Simulation summary

We ran r²SCAN+rVV10 on Hf0.5Zr0.5O2 in the polar orthorhombic (Pca2₁) phase with anion-site C (1.56%) and compensating vacancies on 1.56% of the O sites (stress-free, one quasi-random Hf16Zr16CO62 cell) and found that its effective coordination number (ECN) of C is 3.9 and its average length of bonds to C is 2.192 Å.